Calculated properties

cubic Pt7Cu (Fm-3m), r2SCAN lattice parameters and atomic positions by DFT-r2SCAN → resistivity–mean free path product, constant-λ approximation 5.04 ×10⁻¹⁶ Ω m²